DFT results

Crystal  Functional  Remark  Barrier to pass through the sheet from its deepest site [eV]
one Li atom on suspended single-layer h-BN with a 21.8° tilt GB made of 5-7 rings, N-N bonded  r²SCAN+rVV10  not checked against measurements  2.21
one Nb atom on free-standing pristine monolayer 1T-SnS2  rev-vdW-DF2 on r²SCAN+rVV10 geometries  not checked against measurements; may not be converged; assumes that the spin changes freely  3.62
one Hf atom on suspended single-layer h-BN with a 21.8° tilt GB made of 5-7 rings, B-B bonded  r²SCAN+rVV10  not checked against measurements; an electronic state is unsure  2.69
single Al adatom on a free-standing pristine 1H-MoTe2 monolayer  HSE06+rVV10 on r²SCAN+rVV10 geometries  not checked against measurements  2.46
Cd adatom on free-standing graphene with a divacancy  HSE06+rVV10 on r²SCAN+rVV10 geometries  not checked against measurements  2.22
one Bi atom on free-standing monolayer 1H-MoSe2 with one Mo vacancy  RPBE on r²SCAN+rVV10 geometries  not checked against measurements; assumes that the spin changes freely; leaving the opening costs more  2.14
one Mo atom on free-standing monolayer 1T-PtS2 with two S vacancies, one in each face and as close as they can be  RPBE on r²SCAN+rVV10 geometries  not checked against measurements; the empty opening is metastable; assumes that the spin changes freely; leaving the opening costs more; a lower state that displaces an atom of the sheet isn't counted  1.12
one Al atom on free-standing monolayer 1H-MoSe2 with two neighbouring empty Se columns  HSE06+rVV10 on r²SCAN+rVV10 geometries  not checked against measurements; leaving the opening costs more  0.33
single Re adatom on a free-standing pristine 1H-MoS2 monolayer  r²SCAN+rVV10  not checked against measurements; the top is a crossing of two electronic states; assumes that the spin changes freely; a lower state that displaces an atom of the sheet isn't counted  2.50
single Y atom on freestanding pristine monolayer 1T-SnS2  rev-vdW-DF2 on r²SCAN+rVV10 geometries  not checked against measurements; a lower path may be missing  3.57
single W atom on freestanding 1T-PtSe2 monolayer with one Se vacancy in the top Se layer  rev-vdW-DF2 on r²SCAN+rVV10 geometries  not checked against measurements; may not be converged; assumes that the spin changes freely; a lower state that displaces an atom of the sheet isn't counted  3.03
GaS monolayer, free-standing, with one top-side S point vacancy and one Mo atom  rev-vdW-DF2 on r²SCAN+rVV10 geometries  not checked against measurements; assumes that the spin changes freely  4.16
InSe monolayer, free-standing, with one top-side Se point vacancy and one Mn atom  rev-vdW-DF2 on r²SCAN+rVV10 geometries  not checked against measurements; leaving the opening costs more  1.59
one Hf atom on free-standing graphene bearing a double vacancy with 4 rim substitutions alternating between N and O  rev-vdW-DF2 on r²SCAN+rVV10 geometries  not checked against measurements; leaving the opening costs more  2.90
one Ru atom on suspended single-layer 1H-MoSe2 with one O substituting for Se on the upper side  HSE06+rVV10 on r²SCAN+rVV10 geometries  not checked against measurements; assumes that the spin changes freely  1.64
lone Cu atom on a substrate-free pristine InSe single layer  rev-vdW-DF2 on r²SCAN+rVV10 geometries  not checked against measurements; may not be converged  0.69
one Sn atom on substrate-free monolayer 1H-TaS2 with one vacant Ta site  RPBE on rev-vdW-DF2 geometries  not checked against measurements; leaving the opening costs more  0.99
Ta adatom on a free-standing 1H-NbS2 monolayer with a V_S2 column vacancy (top and bottom S of the same column missing)  rev-vdW-DF2  not checked against measurements  1.66
single W atom on freestanding 1T-SnS2 monolayer with one S vacancy in the top S layer  RPBE on r²SCAN+rVV10 geometries  not checked against measurements; may not be converged  3.21
one Co adatom on free-standing graphene with a V2(H)4 divacancy, i.e. one H bonded to each of the 4 rim atoms  HSE06+rVV10 on r²SCAN+rVV10 geometries  not checked against measurements; assumes that the spin changes freely  1.18
one Pt atom on suspended single-layer 1H-MoTe2 with one O substituting for Te on the upper side  RPBE on r²SCAN+rVV10 geometries  not checked against measurements  0.64
one In atom on free-standing monolayer 1H-MoTe2 with one Mo vacancy  RPBE on r²SCAN+rVV10 geometries  not checked against measurements; assumes that the spin changes freely; leaving the opening costs more  1.25
single W atom on freestanding 1T-TiS2 monolayer with one S vacancy in the top S layer  rev-vdW-DF2 on r²SCAN+rVV10 geometries  not checked against measurements; a lower path may be missing; the highest hop lies on one face, not in the crossing  2.51
Ir adatom on freestanding pristine 1H-WSe2 monolayer, biaxially stretched by 4%  RPBE on r²SCAN+rVV10 geometries  not checked against measurements  1.21